First-principles data

r²SCAN + harmonic transition-state theory predicts that interstitial sulfur (S_i) diffusion in niobium trialuminide (#139) (direction of slowest transport, nearly the same in all directions) (remark: not checked against measurements; most of the impurity would be trapped at vacancies, so a measured diffusivity would be lower; reaching this path from the most stable site may cost more) has a log10 of the diffusivity in m²/s (100 °C) of -21.3, a log10 of the diffusivity in m²/s (400 °C) of -14.1, a log10 of the diffusivity in m²/s (800 °C) of -10.9, an activation energy of diffusion (Arrhenius slope at 400 °C) of 1.19 eV and a log10 of the diffusion prefactor D0 in m²/s (400 °C) of -5.2. RPBE + harmonic transition-state theory on rescaled r²SCAN geometries and vibrations predicts that interstitial phosphorus (P_i) diffusion in tungsten carbide (#187) (direction of highest diffusivity, parallel to the (001) plane, at equilibrium P replaces one C and pushes it off its site) (remark: not checked against measurements; the small cell strains the interstitial, raising its energy; the small cell strains the saddle, raising its energy; the barrier within one plane is at rougher settings; one saddle of the network is mostly a move of host atoms, with an assumed prefactor; one hop wasn't confirmed by a DFT saddle, so a barrier may be higher; most of the impurity would be trapped at vacancies, so a measured diffusivity would be lower) has a log10 of the diffusivity in m²/s (100 °C) of -36.0, a log10 of the diffusivity in m²/s (400 °C) of -23.2, a log10 of the diffusivity in m²/s (800 °C) of -17.2, an activation energy of diffusion (Arrhenius slope at 400 °C) of 2.14 eV and a log10 of the diffusion prefactor D0 in m²/s (400 °C) of -7.1. r²SCAN+rVV10 + harmonic transition-state theory on rescaled r²SCAN geometries and vibrations predicts that interstitial helium (He_i) diffusion in dinickel silicide (#62) ([100] direction, where diffusivity is lowest) (remark: not checked against measurements; an unconverged hop may be higher; most of the impurity would be trapped at vacancies, so a measured diffusivity would be lower) has a log10 of the diffusivity in m²/s (100 °C) of -14.4, a log10 of the diffusivity in m²/s (400 °C) of -10.7, a log10 of the diffusivity in m²/s (800 °C) of -9.2, an activation energy of diffusion (Arrhenius slope at 400 °C) of 0.58 eV and a log10 of the diffusion prefactor D0 in m²/s (400 °C) of -6.4.